Simulation summary

| Compound | Symmetry | Method | Mean Al–neighbor distance (4 nearest neighbors) [Å] |
|---|---|---|---|
| AlGa3P3As | #38 | PBEsol | 2.382 |